DFT results

Q: What does r²SCAN+rVV10 on rev-vdW-DF2 geometries give for an ordered monolayer of the sulfonic acid C12H26O3S (R-SO3H → RSO3* + H*, R = dodecyl, H* on a surface anion) on bare tetragonal SrTiO3(001), TiO2-ended (remark: this kind of calculation missed its lab check)?
A: The packing density with the lowest energy per molecule (out of 2.2, 3.3 and 4.95) is 3.30 molecules/nm².

Task: estimate the r²SCAN+rVV10//rev-vdW-DF2 result for dissociation of adsorbed CH₃C(CH₃)N into CH₃CCH₃* and N* on Al-terminated Ni₂Al₃(101̄1) (remark: not checked against measurements).
Answer: reaction energy (each species adsorbed separately) -0.92 eV

Task: estimate the r2SCAN meta-GGA result for an O atom (bonded to 3 Ga at 1.86 to 1.94 Å) in In-Ga-O in the amorphous phase (In:Ga at. ratio 1:2) (pristine, quenched model 6) (remark: such values missed their lab check; a learned potential made the glass).
Answer: quadrupole coupling C_Q of ¹⁷O 5.93 MHz and field-gradient asymmetry η 0.28

Task: estimate the r²SCAN on r²SCAN+rVV10 geometries result for an O atom (bonded to 3 Ti of the surface; one of 4 alike) of reacted RuO4 (split into Ru (on Ti) and 4 × O (on Ti)) on bare TiN(111), ending in Ti (θ = 1.08 nm⁻²) (remark: other products may be lower).
Answer: Bader charge of O (ground state) -1.22 e, Bader charge of O (with the core hole, counting its charge) -0.81 e, adsorbate's gain of Bader electrons with the core hole (which overstates the charge transfer) 0.63 and range of the initial-state O 1s shifts over the like atoms (highest less lowest) 0.10 eV

Q: What does TASK on r²SCAN geometries give for the Ia-3 phase of In₂O₃ with rhenium incorporated at 3.12% of its indium sites (9.5×10²⁰ dopants per cm³) (ordered array of neutral impurities, 6 nearest-neighbor O, pure host's r2SCAN lattice, local symmetry -3, spin-orbit coupling neglected) (remark: not checked against measurements)?
A: The share of the conduction band edge on Re is 1.3 % and the spin splitting of the conduction band edge (minority minus majority) is 0.034 eV.

Q: What does HSE06 hybrid DFT give for O interstitial near the amorphous HfO₂/amorphous SiO₂ interface (site 1.0 Å deep on the a-HfO₂ side of interface 2, coordination 2 Hf + 1 O for q = +2, 2 Hf + 1 Si for q = -2) (remark: one site in one model; a metastable level; this method missed its lab check)?
A: The transition level above valence band of amorphous HfO2 (+2/+1) is 1.62 eV, the transition level below conduction band of amorphous HfO2 (+2/+1) is 3.93 eV, the transition level above valence band of amorphous SiO2 (+2/+1) is 2.10 eV and the transition level below conduction band of amorphous SiO2 (+2/+1) is 5.37 eV.

Q: What does r²SCAN + T-matrix and Boltzmann transport give for a substitutional sulfur impurity (S_Ge) in Ge (defect charge +2, concentration 1e20 cm⁻³, carrier-phonon scattering not included) (remark: this method missed its lab check on dopants that give free carriers)?
A: The lattice thermal conductivity at 200 K is 66.2 W/(m K), the lattice thermal conductivity at 400 K is 35.2 W/(m K) and the lattice thermal conductivity at 600 K is 23.9 W/(m K).

Q: What does r²SCAN on HSE06 geometries give for the aluminum-fluorine pair (Al_Hf–F_O) in ZrHfO₄ (Pc, #7) (polar orthorhombic phase, Hf and Zr in alternate (001) planes, charge -1, spin 1/2, on the O site with 2 Hf and 1 Zr at a mean 2.11 Å, about C1 symmetry, nucleus: F with 1 Al at 1.93 Å, 1 Hf at 2.40 Å and 1 Zr at 2.56 Å, part of the defect, 2.56 Å from the atom with the most spin)?
A: The net spin on the atom (in its Voronoi cell) is 0.009 electrons.

Task: estimate the HSE06 on r²SCAN geometries result for an O atom (bonded to 3 In and 1 Ga at 1.85 to 2.52 Å) in In-Ga-O in the amorphous phase (In:Ga at. ratio 3:1) (pristine, quenched model 7) (remark: such values missed their lab check; a learned potential made the glass; the sign means little, as η is near 1).
Answer: quadrupole coupling C_Q of ¹⁷O 3.35 MHz

Task: estimate the r²SCAN-D4/SMD//B3LYP-D4 result for the wet-etch step in which H₃PO₄ in water breaks the Ti-O bond of the TiO₂ cluster model Ti(OH)₃-OTi(OH)₃ (1 M etchant, 2 extra explicit solvent waters, competing path to the lowest found, bond from metal to incoming group forms first) (remark: this method missed its lab check; the metal has fewer neighbors than in many solids, so may react far more easily than its film; the metal may hold too few waters; ωB97M-V's barriers on metals are below measured ones; forms with a further bridge, which can be much lower, were left out).
Answer: Gibbs energy barrier at 25 °C (largest rise from the reactants or any minimum reached first) 63.4 kJ/mol

Task: estimate the HSE06 + transition-state theory with a kT/h prefactor result for a non-defective Si-O bond near the SiO₂-on-Si₀.₇₅Ge₀.₂₅(001) interface (Si₀.₇₅Ge₀.₂₅ strained to Si) (0.8 Å into the amorphous SiO2 from interface 1, total charge 0, reaction: Si-O + NH3 → Si-NH2 + H-O) (remark: one path at one site in one model; the bonds that change differ from those named; may include a change elsewhere in the stack; not checked against measurements).
Answer: log10 of the zero-point-corrected forward rate per second (at 125 °C) -16.6, log10 of the zero-point-corrected forward rate per second (at 400 °C) -4.3, log10 of the zero-point-corrected reverse rate per second (at 125 °C) 9.0 and log10 of the zero-point-corrected reverse rate per second (at 400 °C) 10.8

Q: What does HISS give for C on Si's site next to F on O's site in α-quartz SiO2 (P3221) (net spin 0 μB at charge +1 and 1 μB at charge 0, in a metastable form at charge 0) (remark: this method missed its lab check)?
A: The transition level above valence band (+1/0) is 5.82 eV and the transition level below conduction band (+1/0) is 3.16 eV.

Task: estimate the r²SCAN+rVV10 result for AlHMe2 adsorbed on bare monoclinic HfO2(-111) (intact molecule, surface coverage 0.76 nm^-2).
Answer: shortest bond from adsorbate H to surface Hf 2.03 Å, shortest bond from adsorbate Al to surface O 1.79 Å, largest change in Al-H bond length on adsorption 0.130 Å, largest change in Al-C bond length on adsorption 0.047 Å and largest change in C-H bond length on adsorption 0.011 Å

Task: estimate the HSE06 hybrid DFT result for O interstitial near the amorphous HfO₂/amorphous Al₂O₃ interface (in a-Al₂O₃ 0.1 Å from interface 2, nearest neighbours 1 Al + 2 Hf + 1 O when q = 0, 1 Al + 2 Hf when q = -2) (remark: one site in one model; a metastable level; not converged with the cell's size; this method missed its lab check).
Answer: transition level above valence band of amorphous Al2O3 (-1/-2) 1.17 eV and transition level below conduction band of amorphous Al2O3 (-1/-2) 4.26 eV

Task: estimate the HSE06 on r²SCAN geometries result for an O atom (bonded to 3 In and 1 Zn; 2.91 Å from the defect) at interstitial H (charge -1; as H on metal; nearest metals In at 1.9 Å, In at 2.0 Å, Ga at 2.7 Å, In at 3.1 Å and Zn at 3.2 Å) in amorphous indium gallium zinc oxide with an atomic ratio of In:Ga:Zn = 2:3:1 (remark: such values missed their lab check; a learned potential made the glass; usually not the lowest form at this charge; includes a lasting rearrangement of the glass).
Answer: quadrupole coupling C_Q of ¹⁷O 3.68 MHz

Q: What does B3LYP-D4/C-PCM with no outer waters give for [Fe(C₆H₁₅NO₃)(H₂O)₅]3+ in water (octahedral, sextet, ligand bound by 1 alcohol O, protonated at alcohol O ×2 and amine N; ligand, in any protonation state: triethanolamine)?
A: The highest harmonic wavenumber is 3821 cm-1.

Q: What does DFT (PBEsol) give for B1-phase Zn₀.₆₇Mg₀.₃₃O with Al occupying 8.33% of the cation sites and 4.17% of the cation sites vacant for charge compensation (stress-free, Zn₂₆Mg₁₆Al₄O₄₈ SQS supercell, one configuration) (remark: the same calculation in r2SCAN+rVV10 missed its lab check)?
A: The energy relative to the wurtzite phase is 6.5 meV per formula unit.

Task: estimate the HISS result for a tungsten vacancy close to the a-HfO₂/ML-WS₂ interface (3.1 Å into the monolayer WS2 from interface 2, at a site bonded to 6 S, Fermi level at the VBM of monolayer WS2, against bcc W) (remark: one site in one model; the carrier is trapped on other atoms nearby; not converged with the cell's size; a hybrid's energy for a metal is a doubtful reference; not checked against measurements).
Answer: formation energy (charge +1) 6.93 eV

Q: What does ωB97M-V//r²SCAN+rVV10 give for C₂H₆ on Si(111) whose top Si atoms each carry one Cl (intact molecule, surface coverage 0.87 nm^-2) (remark: not checked against measurements)?
A: The adsorption energy (negative if bound) is -0.19 eV.

Q: What does HSE06 on r²SCAN geometries give for an O atom (bonded to 4 Zn at 1.99 to 2.20 Å) in In-Zn-O in the amorphous phase (In:Zn at. ratio 1:5) (pristine, quenched model 5) (remark: such values missed their lab check; a learned potential made the glass)?
A: The quadrupole coupling C_Q of ¹⁷O is 2.73 MHz.

Q: What does r²SCAN ΔSCF give for P on C's site next to Sc on Si's site in 4H-SiC (P63mc) (4H polytype, charge 0, on the C site with 4 Si at 1.89 Å and the Si site with 4 C at 1.88 to 1.89 Å, atom: C with 3 Si at 1.82 to 1.84 Å and 1 Sc at 2.08 Å, 2.1 Å from the defect) (remark: such values missed their lab check)?
A: The core-level C 1s binding-energy shift (relative to the same site in the perfect crystal) is -1.10 eV, the core-level C 1s binding-energy shift (relative to the mean over C's sites in the perfect crystal) is -1.13 eV, the initial-state part of the C 1s shift (relative to the same site in the perfect crystal) is -1.01 eV and the final-state (screening) part of the C 1s shift (relative to the same site in the perfect crystal) is -0.09 eV.

Q: What does optB88-vdW//rev-vdW-DF2 give for the reaction Ru(Me-amd)2(CO)2* + H* → Ru(Me-amd)(CO)2* + HMe-amd* on Ru(0001) precovered with 10.1 H per nm² (1.59 nm² cell, HMe-amd: N,N'-dimethylacetamidine, Me-amd: N,N'-dimethylacetamidinate) (remark: the same calculation in rev-vdW-DF2 missed its lab check on clean surfaces' barriers; the search may have missed a lower arrangement of the layer; the barrier may be too low, as DFT didn't follow the whole path)?
A: The activation barrier from the separately adsorbed reactants is 1.38 eV.

Task: estimate the HISS result for near-interface In_Hf in an a-HfO₂/a-In₃GaZn₂O₈ stack (layer: amorphous HfO₂, distance from interface 2: 1.2 Å, bonded atoms: 6 O) (remark: one site in one model; shallow levels aren't counted).
Answer: stable charge with the Fermi level at the VBM of amorphous In3GaZn2O8 1 e and stable charge with the Fermi level at the CBM of amorphous In3GaZn2O8 -1 e

Task: estimate the r²SCAN on HSE06 geometries result for the phosphorus-oxygen pair (P_Ge–Oᵢ) in zinc-blende SiGe (an ordered alloy, charge 0, spin 1/2, about Cs symmetry, nucleus: P with 1 O at 1.59 Å and 3 Si at 2.31 to 2.32 Å, part of the defect and with the most spin) (remark: this charge is never the stable one; probably depends on the cell's size; sensitive to the k-mesh).
Answer: net spin on the atom (in its Voronoi cell) 0.114 electrons

Task: estimate the rev-vdW-DF2 result for Si₃H₈* dissociation into SiH₃SiHSiH₃* and H* on the Si-terminated (112) surface of tetragonal MoSi₂ with 6.5 preadsorbed Br atoms per nm² (periodic surface cell of 1.24 square nanometres) (remark: this method missed its lab check on clean surfaces' barriers; the surface itself rearranges; the layer rearranges into a higher form than its reference, and a lower one may exist; the layer has a lower arrangement that the search missed).
Answer: reverse activation barrier from the separately adsorbed products 1.27 eV

Task: estimate the LAK on r²SCAN geometries result for an O atom (bonded to 1 In and 2 Ga; 3.85 Å from the defect) at an O vacancy holding one H (charge -1; as H on metal; the missing O was bonded to 1 In and 2 Ga; nearest metals Ga at 1.6 Å, In at 1.7 Å, Ga at 2.2 Å, Ga at 3.3 Å and In at 3.4 Å) in In-Ga-O in the amorphous phase (In:Ga at. ratio 1:5) (remark: such values missed their lab check; a learned potential made the glass; metals trap two of the electrons, and in HSE06 such forms are almost never as stable as charge +1; includes a lasting rearrangement of the glass).
Answer: quadrupole coupling C_Q of ¹⁷O 5.10 MHz

Q: What does r2SCAN meta-GGA give for an O atom (bonded to 4 Zn; 3.66 Å from the defect) at an O vacancy holding one H (charge -1; as H on metal; the missing O was bonded to 1 Ga and 3 Zn; nearest metals Ga at 1.7 Å, Zn at 1.9 Å, Zn at 2.1 Å, Zn at 2.3 Å and Ga at 3.5 Å) in Ga-Zn-O in the amorphous phase (Ga:Zn at. ratio 1:2) (remark: such values missed their lab check; a learned potential made the glass; metals trap two of the electrons, and in HSE06 such forms are almost never as stable as charge +1)?
A: The quadrupole coupling C_Q of ¹⁷O is 1.70 MHz and the field-gradient asymmetry η is 0.28.

Q: What does ωB97M-V/SMD//B3LYP-D4 give for the second intermediate in the aqueous cleavage of the Si-O bond of Si(OSiH3)(OH)2-OH (a cluster model of SiO2) by two HF (3 further explicit waters, etchant at 1 mol/L, its parts already together, associative path; at this point: adduct)?
A: The Si-O Wiberg bond order (bond to the leaving group) is 0.68, the intrinsic atomic orbital charge on the central Si is 1.93 e, the intrinsic atomic orbital charge on the leaving O is -0.88 e and the Si-F Wiberg bond order (new bond) is 0.51.

Task: estimate the r2SCAN meta-GGA result for Mn on C's site in C (Fd-3m) (net spin 2 μB at charge +1 and 1 μB at charge 0).
Answer: mass-weighted displacement ΔQ between the charge states (+1/0) 0.20 amu^½ Å and largest displacement of an atom between the charge states (+1/0) 0.02 Å

Q: What does RPBE on rescaled r²SCAN geometries give for cleavage through a sheet of Pd on Rh sites in the (111) plane of Rh (Fm-3m) (4.0 Pd per nm² or 1 per 4 primitive cells of the plane, neutral cell, cut between atomic planes 2.19 Å apart) (remark: the same calculation in r2SCAN missed its lab check; may be of another magnetic state)?
A: The change in the relaxed work of separation per Pd atom (its segregation energy from the crystal to the new surface, negative if it embrittles) is -0.45 eV and the relative change in the relaxed work of separation (from the pure crystal's) is -7.7 %.

Q: What does r²SCAN+rVV10 give for the P21/c monoclinic phase of HfO₂ with Sn dopants occupying 6.25% of cation sites (epitaxially strained to the (001) plane of the polar phase at 0% biaxial strain, in its own lowest-energy orientation, single Hf₃₀Sn₂O₆₄ SQS) (remark: not checked against measurements)?
A: The energy relative to the polar Pca21 film is -33.2 meV per formula unit.

Task: estimate the r²SCAN+rVV10 result for niobium at the lead position (Nb_Pb) in rock-salt PbSe (Fm3̄m, #225).
Answer: distance from the Nb atom to its nearest neighbour, Se (charge +3) 2.62 Å, displacement of the Nb atom from the lattice site (charge +3) 0.01 Å, distance from the Nb atom to its nearest neighbour, Se (charge +2) 2.63 Å and displacement of the Nb atom from the lattice site (charge +2) 0.01 Å